{"compound": "intermetallic LaY₅Al₄ (1 1 0) surface", "space_group": "P4/mmm", "system": "thickness t = 10.0 Å", "method": "r2SCAN+SOC", "remark": "doubtful", "density of states within about 0.2 eV of the Fermi level [states/eV per atom]": 0.737}
{"compound": "Ga₃InSe₃S", "system": "Ga_In⁰ center in a sheet, supercell size: 32 atoms", "method": "DFT-HSE06", "calculated widest gap near the Fermi level [eV]": 2.665, "calculated gap between filled and empty levels [eV]": 2.665}
{"compound": "Li2ThBr6", "space_group": "P-31m", "method": "MACE-MPA-0+D3(BJ) (machine-learned potential)", "energy of formation [eV per atom]": -1.9}
{"compound": "Nb₃MoN₄ (niobium molybdenum nitride)", "space_group": "P6̄m2", "method": "TPSS", "density of states within about 0.4 eV of the Fermi level [states/eV per atom]": 0.331}
{"compound": "Sr₆Sb₃O₂ (1 0 1) surface", "space_group": "I4/mmm", "system": "thickness t = 4.9 Å", "method": "DFT-r2SCAN", "mean distance to the nearest neighbour [Å]": 2.673, "distance between the film's outermost nuclei [Å]": 3.832, "shortest distance between two atoms [Å]": 2.379}
{"compound": "LiCu2Si", "space_group": "Fm-3m", "system": "(110) surface, 4.0 Å film", "method": "rMS-RPBEl", "remark": "doubtful", "density of states within about 0.2 eV of the Fermi level [states/eV per atom]": 0.266}
{"compound": "MgFe4Rh5", "space_group": "P4/mmm", "system": "(110) surface, 8.4 Å film", "method": "DFT-HSE06", "remark": "doubtful: it includes the strain energy of another functional's geometry", "surface energy [J/m²]": 2.1}
{"compound": "YKSiSe₃S", "space_group": "P2₁", "method": "DFT-HSE06", "density [g/cm³]": 3.653, "mean distance to the nearest neighbour [Å]": 2.457, "lattice constant a [Å]": 6.620, "lattice constant b [Å]": 6.796, "lattice constant c [Å]": 8.990, "β of the conventional cell [°]": 107.1}
{"compound": "V2MoCr", "space_group": "P4/mmm", "system": "neutral V-on-Mo antisite, 32-atom cell", "method": "DFT-PBEsol", "density of states within about 0.4 eV of the Fermi level [states/eV per atom]": 0.957}
{"compound": "intermetallic TiPd₇Cu₄", "space_group": "P3̄m1", "method": "EAM (force field)", "lowest optical phonon at the zone centre (negative if imaginary) [cm⁻¹]": 46.28}
{"compound": "intermetallic CeIr₂Sn₂", "space_group": "P4/nmm", "method": "DFT-HSE06", "calculated band gap [eV]": 0.0}
{"compound": "intermetallic RuIr₂Co (1 1 0) surface", "space_group": "P4/mmm", "system": "thickness t = 7.5 Å", "method": "BLYP", "density of states within about 0.2 eV of the Fermi level [states/eV per atom]": 1.292, "spin polarisation near the Fermi level [%]": -15.07, "largest spin moment on one atom [μB]": 1.392}